gaseous IrO2I2, name: diiododioxoiridium
functional: r2SCAN-D4//ωB97X-D3(BJ)
remark: not checked against measurements; probably a little low, as the bonds to iodine come out too short
vertical electron affinity: 2.78 eV
anion vertical detachment energy: 4.13 eV

CH3I_ads on molybdenum (321)
functional: detailed balance with unit sticking on optB88-vdW//rev-vdW-DF2
remark: the same calculation in rev-vdW-DF2 missed its lab check on binding energies
log10 of the desorption rate constant in s⁻¹ (200 °C): 1.7
log10 of the desorption rate constant in s⁻¹ (300 °C): 4.0
log10 of the desorption rate constant in s⁻¹ (400 °C): 5.6

ordered Ge0.25Si0.75 (space group P-4m2), substitutional Zr impurity at the Si site (Zr_Si), ordered alloy, host site 2g (neighbors: 2 × Si, 2 × Ge, ⟨d⟩ = 2.38 Å)
functional: DFT (r2SCAN)
distance from the Zr atom to its nearest neighbour, Si (charge 0): 2.54 Å
displacement of the Zr atom from the lattice site (charge 0): 0.93 Å

amorphous Si3N4 with 4.3 NH2 and 4.3 NH per nm², carrying the product of N-H* + Ru(EtCp)(dmpd) → N-Ru(EtCp)* + Hdmpd, H2 adsorbed, cell footprint 1.16 nm²
functional: optB88-vdW//r2SCAN+rVV10
remark: not checked against measurements; includes a rearrangement of the surface; one patch of a glass that a learned potential made; the precursor's own reaction is doubtful; the reference surface relaxed to a lower form; the slab has a lower form
molecular adsorption energy (negative if bound): -0.20 eV

4H-SiC(0001), with one H on each top Si atom, after adsorbing 6.1 H per nm², 0.98 nm² cell
functional: r2SCAN+rVV10
remark: a rebuilt layer, which a real surface needn't reach; from a provisional projection; on the hexagonally stacked one of this polytype's two terraces
mean ICOHP of the intact back bonds to Si before the modification (surface C bonded to 1 H of the added atoms): -7.08 eV
mean ICOHP of the intact back bonds to Si after the modification (surface C bonded to 1 H of the added atoms): -7.29 eV

the reaction Ni(cyclo[CCHCHCHCH])(NO)* → Ni(NO)* + cyclo[CCHCHCHCH]* on Ni(111)
functional: rev-vdW-DF2
remark: this method puts whole depositions too far uphill; a ligand is bound by another atom than usual
reaction energy (each species adsorbed separately): 1.14 eV

aqueous [PbF3]⁻, trigonal pyramidal, singlet
functional: ωB97M-V/SMD//B3LYP-D4 with 12 explicit outer waters
total intrinsic atomic orbital charge on the outer waters: -0.40 e

Si3H8(a) + Cl(a) → SiH3SiH2SiH2(a) + HCl(a) step at the silicon-terminated (011) plane of PtSi (indexed with b < a < c)
functional: r2SCAN+rVV10//rev-vdW-DF2
remark: the same calculation in rev-vdW-DF2 missed its lab check
activation barrier from the separately adsorbed reactants: 1.31 eV

defect complex of Al_Ga and F near the interface of amorphous Al2O3 on amorphous InGaZnO4, at a depth of 2.2 Å in amorphous InGaZnO4 from interface 1
functional: DFT (r2SCAN)
remark: one site in one model; not checked against measurements
binding energy (positive if bound) relative to a free F atom (charge 0 before and after): 2.39 eV

gas-phase conversion of SiH2Cl2 to SiH2ClNHN(CH3)2 via protonolysis by (CH3)2NNH2 with release of HCl
functional: ωB97M-V//ωB97X-D3(BJ)
remark: this method missed its lab check on activation energies
activation enthalpy at 298 K (from separated reactants, singlet path): 30.4 kJ/mol

4-atom Mo cluster on α-SiO2(101) (cristobalite) with a surface Cl density of 4.9 nm⁻²
functional: r2SCAN+rVV10
remark: this method missed its lab check; reactions weren't searched for, so a lower one may exist
energy of a form that breaks surface bonds, relative to the lowest intact form: -2.25 eV

one cesium atom on an unsupported, defect-free monolayer of 1T-TiS2, adsorption site, 48-atom periodic sheet
functional: r2SCAN+rVV10
work function (on the atom's side): 4.04 eV